First-principles data

Calculations on Cd2Zn2SeTe3 [R3m] with SevenNet-l3i5 (machine-learned potential) yield a bulk modulus B$_0$ of 41 GPa.
Calculations on TaFe$_3$ intermetallic [Fm-3m, #225] with PBEsol yield a bulk modulus B$_0$ of 241 GPa.
Calculations on magnesium cadmium zinc sulfide (MgCd$_2$ZnS$_4$) [Pm, #6] with SevenNet-0 (machine-learned potential) yield a bulk modulus B$_0$ of 55 GPa.
Calculations on ordered Hf$_{0.5}$Zr$_{0.5}$As$_2$ [Pmn2$_1$, #31] with PET-OMat-S (machine-learned potential) yield a bulk modulus B$_0$ of 111 GPa.
Calculations on titanium iron tin carbide (Ti$_4$Fe$_8$Sn$_3$C) [Pm-3m, #221] with PET-OMat-S (machine-learned potential) yield a bulk modulus B$_0$ of 190 GPa.
Calculations on NbW$_3$ intermetallic [Fm-3m, #225] with PET-MAD-S 1.6 (machine-learned potential) yield a bulk modulus B$_0$ of 202 GPa.
Experiment gives CdSe (Fm-3m) a bulk modulus of 74 GPa (6-coordinate, high-pressure phase). With MACE-MPA-0 (machine-learned potential), we obtain for CdSe [Fm-3m] a bulk modulus B$_0$ of 57 GPa.
With PBE, we obtain for L12 Ni3Fe [Pm-3m] a bulk modulus B$_0$ of 197 GPa.